First-principles data

Crystal  Space group  Case  Functional  Remark  Result  experiment
AlKSiO₄  I4̄, #82  -  HSE06  -  E_onset (α = 10 μm⁻¹) 8.437 eV; reflectivity at 589 nm 3.648 %; real part of the complex refractive index at 589 nm 1.472; extinction coefficient at 589 nm 0.000; real part of the complex refractive index at 193 nm 1.580; extinction coefficient at 193 nm 0.000  AlKSiO4 (kaliophilite): refractive index 1.532 (at 589 nm, single tabulated index)
Hf₄Ba₅O₁₃  I4/mmm, #139  [001] axis strained uniaxially by -2%  HSE06  -  theoretical band gap 5.06 eV  -
HfSn2S5Se  Cm  -  rev-vdW-DF2  -  average electron effective mass 1.00 m0  -
MoCrV₂  P4/mmm, #123  at the lattice parameters of V₂CrMn  r²SCAN  -  speed of sound (shear waves, polycrystal) 3.328 km/s; Debye temperature from elastic constants 490.0 K  -
Al₂Ga₃PSb₄  R3m, #160  [112̄0] axis strained uniaxially by -3.6%  MACE-MPA-0 (machine-learned potential)  -  strain energy 8.228 meV per atom; σ_uniaxial (tensile > 0) -2.576 GPa  -
AlRuSr₂Se₆  Fm3̄m, #225  -  WC  -  net magnetization 0.19 μ_B/atom  -
AuAg₂Sb₄  C2/m, #12  -  LDA  without LO-TO splitting  highest Γ-point phonon frequency 168 cm^-1  -
BiScH₂ClI₃  P3m1, #156  -  r²SCANh  -  theoretical band gap 1.37 eV  -
Ga₃CdZn₂Sr₃Ba₃  Imm2, #44  -  PBEsol  -  mean atomic volume 30.5 A^3/atom  -
Al₄InN₂P₃  I4̄m2, #119  -  rev-vdW-DF2  doubtful: it includes the strain energy of another functional's geometry  formation energy per atom -0.62 eV atom⁻¹  -
MoNiCu₂O₆  R3, #146  -  PBEsol+SOC  -  net magnetization 0.35 μ_B/atom  -
SnDy₄SiS₂  I4̄m2, #119  -  PBEsol  -  crystallographic density Dx 7.526 g/cm^3; average nearest-neighbor distance ⟨dNN⟩ 2.779 angstrom; lattice parameter along the a axis 5.768 angstrom; unit-cell edge length c 11.42 angstrom; average distance from the Dy site to its 6 nearest neighbors 2.876 angstrom  -
NaSbTe₂  R3m, #160  -  PBEsol  -  lowest optical phonon frequency at Γ (imaginary shown as negative) 83.67 cm^-1  -
α-SnO  -  sheared by +2.4% between the [001] and [110] axes  HSE06+D3(BJ)  -  theoretical band gap 0.33 eV  unstrained SnO (P4/nmm): band gap 0.7 eV (indirect, optical absorption)
InLiCs₂Cl₆  Fm3̄m, #225  -  LDA  doubtful  reciprocal of the direction-averaged inverse hole effective mass 1.375 m0  -
Al₆Ni₂Co₃Rh  I4/mmm, #139  -  HSE06  -  net magnetization 0.33 μ_B/atom  -
In₂Se  Pnnm, #58  at a pressure of 4 GPa  r²SCAN  -  density of states within about 0.4 eV of the Fermi energy 0.276 states/eV per atom  -
Hf₄Y₃LaO₁₄  R3̄m, #166  -  r²SCAN  doubtful  reciprocal of the direction-averaged inverse hole effective mass 0.845 m0  -
Ti₂Al₂O₇  C2/m, #12  -  mBJ  -  average electron effective mass 2.01 m0  -
SiSSe  Pmm2, #25  -  DD-RSH-CAM  -  theoretical band gap 2.06 eV  -
RbKPb2As2  P3m1  -  r²SCAN  -  formation energy per atom -0.48 eV atom⁻¹  -
Mg₃Ni  Pm3̄m, #221  -  PBEsol  without LO-TO splitting  highest Γ-point phonon frequency 340 cm^-1  -
InCu₇  Fm3̄m, #225  -  optB88-vdW  doubtful: it includes the strain energy of another functional's geometry  formation energy per atom 0.07 eV atom⁻¹  -
Sr2Mn4Si3Ge  Amm2  at 8 GPa  BEEF-vdW  -  net magnetization 0.74 μ_B/atom  -